Computed values

Within HSE06 hybrid DFT, cesium sodium scandium chloride double perovskite is found to have a theoretical minimum direct energy gap of 5.566 eV.

Within r2SCAN meta-GGA, CoTiHfSi2 (space group I-4m2, No. 119) (remark: doubtful) is found to have a m_L (most magnetic element) of 0.068 μ_B.

β-indium monoselenide (space group P63/mmc, No. 194) ((0001) biaxial strain, ε = -1%) was studied in rev-vdW-DF2, where its total energy per atom referenced to zero strain equals 1.461 meV per atom and its average in-plane normal stress (+ tensile, − compressive) equals -0.762 GPa.

Ga4Al4As6BiSb (space group Pm, No. 6) was studied in HSEsol, where its theoretical band gap equals 0.19 eV.